First-principles data

## AlH2I adsorbate on NiAl(100), Al-terminated
rev-vdW-DF2 results
shortest adsorbate-surface Al-Al bond length: 2.51 Å
smallest bond length between Al of the adsorbate and Ni of the surface: 2.90 Å
smallest bond length between H of the adsorbate and Al of the surface: 1.69 Å
smallest bond length between I of the adsorbate and Al of the surface: 2.78 Å
d_Al–H of the adsorbed species: 1.87 Å
d_Al–I of the adsorbed species: 2.73 Å